otherwise clean GaP(110), reaction H2(g) + CH3* → H* + CH4(g) (exchange with a surface group; the molecule's H atom bonds to the surface group's C atom, and the rest of the molecule stays on the surface) at a surface Ga atom, a neighbouring P bears H, 1.25 nm² cell; RPBE//r2SCAN+rVV10 (remark: not checked against measurements; a state may be no true minimum); ΔE$_{ads}$ of the pre-reaction complex (negative when bound) 0.06 eV
zirconium nitride (Fm$\bar{3}$m, No. 225), La diffusion via vacancies, on Zr's site, paired with a vacancy of Zr, rich limits set by the pure elements or spontaneous vacancies, ignoring other compounds; optB86b-vdW on r2SCAN geometries (remark: the same calculation in r2SCAN missed its lab check; diffusion in real samples may be far faster); activation energy of diffusion with equilibrium vacancies, Zr-rich 7.02 eV; activation energy of diffusion with equilibrium vacancies, N-rich 4.20 eV
AlMe2(OiPr) adsorbed on θ-TaN(0001), with a full layer of NH in the places of the next N, coverage 1.12 per nm², intact; rev-vdW-DF2 (remark: not checked against measurements; an idealized termination; counts from the monomer, though the vapour can be largely dimers); E$_{slab}$+ads − E$_{slab}$ − E$_{ads}$,free -1.00 eV
amorphous In-Ga-Zn oxide (In:Ga:Zn = 1:3:6), Ga atom (bonded to 4 O; 2.92 Å from the defect) at an O vacancy holding one H (charge -1; as H on metal; the missing O was bonded to 1 In, 1 Ga and 2 Zn; nearest metals Zn at 1.6 Å, Zn at 1.8 Å, Ga at 2.2 Å, In at 2.3 Å and Zn at 2.6 Å); HSE06 on r2SCAN geometries (remark: such values missed their lab check; a learned potential made the glass; it may ionize in a larger cell; metals trap two of the electrons, and in HSE06 such forms are almost never as stable as charge +1; the sign means little, as η is near 1); ⁷¹Ga quadrupolar coupling constant C_Q -14.2 MHz
Ti$_2$AlC (P6$_3$/mmc, No. 194), Rh diffusion via vacancies, on Al's site, paired with a vacancy of Al; RPBE on r2SCAN geometries (remark: not checked against measurements); solute–vacancy binding enthalpy at 0 K (positive when the pair is bound) 0.23 eV
zinc blende BeO, stress-free; RPA@r2SCAN on r2SCAN+rVV10 geometries (remark: not checked against measurements); energy relative to the wurtzite phase 14.4 meV per formula unit
otherwise H-passivated Si(110) surface, reaction SiH2Cl2(g) → SiHCl2* + H* (dissociative adsorption) at two top atoms that face each other across a trough (bare Si and bare Si), 1.25 nm² cell; HSE06-D3(BJ)//r2SCAN+rVV10 (remark: r2SCAN+rVV10 missed its lab check on barriers; a barrierless path may exist); energy barrier measured from the adsorbed state 0.04 eV; ΔE‡ measured from the infinitely separated reactants -0.41 eV; reverse activation barrier E$_a$(rev) 2.13 eV; overall barrier height, largest energy difference between any state and a later, higher one 0.04 eV
(C, O)-codoped wurtzite AlN (4.17% and 4.17% of anion sites, respectively), stress-free, Al48C2N44O2 cell, uniform polarization reversal through the layered hexagonal structure; PBEsol (remark: not checked against measurements); polarization reversal barrier 176.0 meV per formula unit; energy of the switched state relative to the initial state, with the dopant sites unchanged 0.0 meV per formula unit; half of the polarisation reversal 2P_s along the c-axis 132.6 μC cm⁻²
gas-phase dissociative electron attachment e⁻ + Ir(iPr-amd)(C2H4) → Ir(C2H4)⁻ + iPr-amd, iPr-amd: N,N'-diisopropylacetamidinato; r2SCAN-D4//ωB97X-D3(BJ) (remark: not checked against measurements; a ground state's spin is unsure); 0 K thermochemical threshold energy 2.94 eV
polar o-phase (Pca21) ZrO$_2$ (010) film with 6 layers of metal ions and vacuum on both sides, polar axis c, 2×1 cell, bare, doped with 2 N for O and 1 O vacancy per 54 Å² cell, dopants in the middle layers; one-shot HSE06 on r2SCAN+rVV10 orbitals and geometries (remark: not checked against measurements; the k-mesh can miss a band edge); IP (average of both sides) 8.52 eV; χ (mean of both faces) 3.84 eV; calculated band gap E$_g$ (counting any surface states) 4.7 eV
V_N–F complex near the Si(001)/Si$_3$N$_4$ interface, 3.7 Å into the amorphous Si3N4 from interface 1; HISS (remark: one site in one model; a metastable level in HSE06; the same calculation in HSE06 missed its lab check); trap energy E$_T$ − E$_V$ for the +2/+1 transition, referenced to the Si valence band 1.29 eV
zinc telluride, tellurium–zinc divacancy, in its lowest form at each charge; DD-r2SCAN (remark: not checked against measurements); relaxation volume of the defect with charge 0 3.4 Å³; biaxial strain coefficient of the formation energy, (001) plane, tensile strain positive, charge state q = 0 -10 meV/%; strain sensitivity of the defect formation energy under [110] uniaxial tensile stress, signed minimum over orientations (q = 0) -13 meV/%; maximum ∂E$_{form}$/∂ε over orientations, uniaxial tension along [110] with lateral relaxation, charge state 0 3 meV/%
C diffusion along the Σ3 (111)[1-10] symmetric tilt grain boundary in fcc Ir; PBEsol (remark: the same calculation in r2SCAN missed its lab check); C interstitial migration barrier along [1$\bar{1}$0] 1.41 eV; C interstitial migration barrier along [11$\bar{2}$] 1.41 eV
reaction Rh(C2H4)2(Cp)* → Rh(C2H4)(Cp)* + C2H4* on Rh(100); RPBE//rev-vdW-DF2 (remark: an earlier saddle may be higher); transition-state level on the energy profile, with the gas-phase reactant as zero -0.51 eV
O-vacancy defect near the SiO$_2$/Si$_{0.25}$Ge$_{0.75}$(001) interface, Si$_{0.25}$Ge$_{0.75}$ strain-free, 1.6 Å into the amorphous SiO2 from interface 2, at a site bonded to 2 Si; HSE06 (remark: one site in one model); integrated spin density in charge state 0 0.00 μB; minimum Si–Si distance across the vacancy (q = 0) 2.41 Å
amorphous Ga-Zn oxide (Ga:Zn = 1:1), Zn atom (neighbours O at 1.92, 2.00 and 2.06 Å; H at 1.59 Å; nearest metal Ga at 2.83 Å; 1.59 Å from the defect) at an O vacancy holding two H (charge 0; as two H on metals; the missing O was bonded to 2 Ga and 1 Zn; nearest metals Ga at 1.8 Å, Ga at 1.9 Å, Zn at 2.4 Å, Zn at 2.6 Å and Ga at 3.4 Å); LAK ΔSCF on r2SCAN geometries (remark: not checked against measurements; a learned potential made the glass; includes a lasting rearrangement of the glass); XPS chemical shift ΔE$_b$ of the Zn 2p level relative to its mean in the defect-free film 0.47 eV